DFT-r2SCAN predicts that CaPt<sub>2</sub>Al<sub>2</sub> (P4/nmm, no. 129) has an absorption of a small sphere in water (400 to 700 nm) of 28 μm²/μm³ and an absorption of a small sphere in water (700 to 1350 nm) of 3.7 μm²/μm³.

DFT-r2SCAN predicts that CaLaNi<sub>6</sub>Pd<sub>2</sub>B<sub>2</sub> (P6/mmm, no. 191) has an absorption of a small sphere in water (400 to 700 nm) of 16 μm²/μm³ and an absorption of a small sphere in water (700 to 1350 nm) of 5.0 μm²/μm³.

DFT-r2SCAN predicts that Mg2In (P-1) has an absorption of a small sphere in water (400 to 700 nm) of 5.8 μm²/μm³ and an absorption of a small sphere in water (700 to 1350 nm) of 1.9 μm²/μm³.

DFT-r2SCAN predicts that Y<sub>3</sub>Sc<sub>2</sub>Rh<sub>3</sub> (Cmcm, no. 63) has an absorption of a small sphere in water (400 to 700 nm) of 15 μm²/μm³ and an absorption of a small sphere in water (700 to 1350 nm) of 5.1 μm²/μm³.

r2SCAN+rVV10 predicts that La<sub>2</sub>PS (P4/mmm, no. 123) has an absorption of a small sphere in water (400 to 700 nm) of 11 μm²/μm³ and an absorption of a small sphere in water (700 to 1350 nm) of 23 μm²/μm³.

DFT-r2SCAN predicts that Ti<sub>2</sub>WIn (P4/mmm, no. 123) has an absorption of a small sphere in water (400 to 700 nm) of 10 μm²/μm³ and an absorption of a small sphere in water (700 to 1350 nm) of 3.9 μm²/μm³.

r2SCAN+rVV10 gives CsCl-type cerium monotelluride an absorption of a small sphere in water (400 to 700 nm) of 9.0 μm²/μm³ and an absorption of a small sphere in water (700 to 1350 nm) of 10 μm²/μm³.

DFT-r2SCAN gives Mg<sub>6</sub>RhSn<sub>2</sub> (P-62m, no. 189) an absorption of a small sphere in water (400 to 700 nm) of 12 μm²/μm³ and an absorption of a small sphere in water (700 to 1350 nm) of 4.1 μm²/μm³.

DFT-r2SCAN predicts that Mg<sub>2</sub>Ag<sub>6</sub>Zn<sub>3</sub> (C2/m, no. 12) has an absorption of a small sphere in water (400 to 700 nm) of 16 μm²/μm³ and an absorption of a small sphere in water (700 to 1350 nm) of 2.3 μm²/μm³.

DFT-r2SCAN predicts that Mg<sub>2</sub>CuAu<sub>4</sub>Sn (R-3m, no. 166) has an absorption of a small sphere in water (400 to 700 nm) of 12 μm²/μm³ and an absorption of a small sphere in water (700 to 1350 nm) of 3.0 μm²/μm³.

DFT-r2SCAN predicts that Mg<sub>2</sub>Au<sub>8</sub>Ga (Immm, no. 71) has an absorption of a small sphere in water (400 to 700 nm) of 19 μm²/μm³ and an absorption of a small sphere in water (700 to 1350 nm) of 2.8 μm²/μm³.

r2SCAN+rVV10 gives AgMgIn<sub>4</sub>Se<sub>8</sub> (R3m, no. 160) an absorption of a small sphere in water (400 to 700 nm) of 5.3 μm²/μm³ and an absorption of a small sphere in water (700 to 1350 nm) of 5.4 μm²/μm³.

DFT-r2SCAN predicts that La<sub>2</sub>Pt<sub>4</sub>Zn<sub>3</sub>Ga (P-4m2, no. 115) has an absorption of a small sphere in water (400 to 700 nm) of 21 μm²/μm³ and an absorption of a small sphere in water (700 to 1350 nm) of 5.2 μm²/μm³.

DFT-r2SCAN gives MgRh<sub>5</sub>Al<sub>4</sub> (P4/mmm, no. 123) an absorption of a small sphere in water (400 to 700 nm) of 18 μm²/μm³ and an absorption of a small sphere in water (700 to 1350 nm) of 6.1 μm²/μm³.

DFT-r2SCAN predicts that CaIrGa (Pnma, no. 62) has an absorption of a small sphere in water (400 to 700 nm) of 18 μm²/μm³ and an absorption of a small sphere in water (700 to 1350 nm) of 5.4 μm²/μm³.

DFT-r2SCAN predicts that ordered AuIn<sub>0.5</sub>Ga<sub>0.5</sub> (P2<sub>1</sub>/m, no. 11) has an absorption of a small sphere in water (400 to 700 nm) of 8.5 μm²/μm³ and an absorption of a small sphere in water (700 to 1350 nm) of 2.2 μm²/μm³.

DFT-r2SCAN gives V<sub>3</sub>W<sub>3</sub>Si<sub>2</sub> (R32, no. 155) an absorption of a small sphere in water (400 to 700 nm) of 8.7 μm²/μm³ and an absorption of a small sphere in water (700 to 1350 nm) of 3.2 μm²/μm³.

DFT-r2SCAN predicts that Ti<sub>8</sub>C<sub>4</sub>N<sub>3</sub> (C2/m, no. 12) has an absorption of a small sphere in water (400 to 700 nm) of 16 μm²/μm³ and an absorption of a small sphere in water (700 to 1350 nm) of 6.7 μm²/μm³.

DFT-r2SCAN gives TiNiPd2 (P4/mmm) an absorption of a small sphere in water (400 to 700 nm) of 8.0 μm²/μm³ and an absorption of a small sphere in water (700 to 1350 nm) of 1.7 μm²/μm³.

DFT-r2SCAN predicts that FeCo<sub>3</sub>Ga<sub>2</sub> (P4/mmm, no. 123) has an absorption of a small sphere in water (400 to 700 nm) of 13 μm²/μm³ and an absorption of a small sphere in water (700 to 1350 nm) of 5.5 μm²/μm³.

r2SCAN+rVV10 gives AgSnTe<sub>3</sub> (C2/m, no. 12) an absorption of a small sphere in water (400 to 700 nm) of 16 μm²/μm³ and an absorption of a small sphere in water (700 to 1350 nm) of 4.8 μm²/μm³.

DFT-r2SCAN predicts that Ta<sub>4</sub>AuAlC<sub>2</sub> (P-6m2, no. 187) has an absorption of a small sphere in water (400 to 700 nm) of 13 μm²/μm³ and an absorption of a small sphere in water (700 to 1350 nm) of 4.5 μm²/μm³.

DFT-r2SCAN gives Mg<sub>3</sub>CuZn<sub>2</sub> (Cmcm, no. 63) an absorption of a small sphere in water (400 to 700 nm) of 7.6 μm²/μm³ and an absorption of a small sphere in water (700 to 1350 nm) of 1.8 μm²/μm³.

r2SCAN+rVV10 gives Y<sub>5</sub>Te<sub>5</sub>S<sub>2</sub> (C2/m, no. 12) an absorption of a small sphere in water (400 to 700 nm) of 3.6 μm²/μm³ and an absorption of a small sphere in water (700 to 1350 nm) of 4.2 μm²/μm³.